{"compound": "pyrochlore yttrium dititanate", "space_group": "Fd-3m, cubic", "method": "r²SCAN+rVV10", "calculated energy gap [eV]": 3.3}
{"compound": "(2 1 0) Ni2Mg surface", "space_group": "Fd-3m, cubic", "method": "r²SCAN+rVV10", "work function [eV]": 4.2}
{"compound": "1T-HfTe2", "space_group": "P-3m1", "method": "r²SCAN+rVV10", "volumetric mass density [g/cm³]": 7.78, "decomposition energy (negative if stable) [meV atom⁻¹]": -125, "cohesion energy [eV per atom]": 4.88, "total DOS at the Fermi energy [per eV per atom]": 0.12}
{"compound": "SnPdMg", "space_group": "F-43m, cubic", "method": "HSE06", "calculated energy gap [eV]": 0.0}